Computed values

Meep, on r2SCAN predicts that Ho4PbC3 in P63/mmc has an extinction ratio of the wire-grid polariser at a wavelength of 193 nm of 18.5 dB and a wire-grid transmission for the passed polarisation at 193 nm of 28 %.
Meep, on r2SCAN gives Ag$_{6}$CrCl$_{12}$ in R$\bar{3}$ an extinction ratio of the wire-grid polariser at a wavelength of 193 nm of 14.1 dB and a wire-grid transmission for the passed polarisation at 193 nm of 44 %.